First-principles data

| Crystal | Symmetry | System | measured | Theory | Remark | Result |
|---|---|---|---|---|---|---|
| NaBeSb | P63/mmc | B substituting for Be, under -1.6% of biaxial strain in the (0001) plane, 1 in 8 | - | HSE06 | doubtful | calculated largest gap near E$_{F}$ 0.558 eV; total spin moment per cell 0.500 μB; largest local magnetic moment (spin contribution) 0.126 μB |
| silver monoiodide | I$\bar{4}$m2, tetragonal | $\mathrm{Te_{I}}$ defect, doped at 1 in 16, biaxially strained by +3% in the (001) plane | undoped AgI (wurtzite, P63mc): band gap 2.8 eV (300 K) | HSE06 | - | calculated largest gap near E$_{F}$ 1.668 eV; calculated E$_{gap}$ (HOMO-LUMO) 0.380 eV; largest local magnetic moment (spin contribution) 0.280 μB |
| InGaSSe | - | two-dimensional crystal | - | HSE06 | - | calculated largest gap near E$_{F}$ 2.926 eV; calculated E$_{gap}$ (HOMO-LUMO) 2.926 eV |
| GaAl$_{2}$P$_{2}$As | P1, triclinic | neutral $\mathrm{Ga_{Al}}$ defect (site 2 of 4), 24-atom supercell | - | HSE06@PBE | doubtful | calculated largest gap near E$_{F}$ 2.229 eV |
| platinum ditelluride | - | $\mathrm{P_{Te}}$ defect in a sheet, dopant: P, 4.17% | - | HSE06 | - | calculated largest gap near E$_{F}$ 0.576 eV; calculated E$_{gap}$ (HOMO-LUMO) 0.576 eV; total spin moment per cell 1 μB; largest local magnetic moment (spin contribution) 0.205 μB |
| Nowotny–Juza lithium zinc phosphide | - | neutral $\mathrm{V_{Li}}$ defect, 24-atom supercell | undoped LiZnP (half-Heusler, F-43m): band gap 2.04 eV | PBE | - | calculated largest gap near E$_{F}$ 1.373 eV; calculated E$_{gap}$ (HOMO-LUMO) 0.000 eV |
| Ge3Si3N8 | Cc | Ga substituting for Ge (site 1 of 3), 1 in 6 | - | PBEsol+D3(BJ) | - | calculated largest gap near E$_{F}$ 3.239 eV; calculated E$_{gap}$ (HOMO-LUMO) 0.000 eV |
| Ga$_{3}$AlN$_{4}$ | P3m1, trigonal | $\mathrm{P_{N}}$ defect (site 1 of 4), 1 out of 16 | Al0.25Ga0.75N (alloy): optical gap 4.2 eV (film, nanostructure, 10 K, approximate absorption edge, waveguide layer in GaN quantum dot heterostructure, photoluminescence excitation) | HSE06@PBE | - | calculated largest gap near E$_{F}$ 2.343 eV; calculated E$_{gap}$ (HOMO-LUMO) 2.343 eV |